[r²SCAN] amorphous In-Ga-Zn oxide (In:Ga:Zn = 4:1:1), Zn atom (bonded to 4 O; 2.34 Å from the defect) at interstitial H (charge -1; as H on metal; nearest metals Zn at 1.7 Å, Ga at 1.7 Å, Zn at 2.3 Å, Zn at 2.7 Å and Ga at 3.1 Å) (remark: not checked against measurements; a learned potential made the glass; usually not the lowest form at this charge; without the cell's charged background, about 0.2 eV higher per unit of positive charge; with the core hole its sign may differ): initial-state Zn 1s core-level shift (CLS) from the mean Zn binding energy in the defect-free film = -0.18 eV, initial-state chemical shift of the Zn 1s XPS binding energy from the same atom's defect-free value = 0.08 eV
[r²SCAN] non-crystalline In–Ga–Zn oxide with [In]:[Ga]:[Zn] = 5:1:3, Zn atom (bonded to 4 O; to 5 O without the defect; 2.54 Å from the defect) at an O vacancy holding two H (charge 0; as two H on metals; the missing O was bonded to 3 In and 1 Zn; nearest metals In at 2.0 Å, In at 2.5 Å, Zn at 2.5 Å, In at 2.7 Å and In at 2.8 Å) (remark: not checked against measurements; a learned potential made the glass; includes a lasting rearrangement of the glass; with the core hole its sign may differ): initial-state Zn 1s core-level shift (CLS) from the mean Zn binding energy in the defect-free film = 0.34 eV, initial-state chemical shift of the Zn 1s XPS binding energy from the same atom's defect-free value = 0.55 eV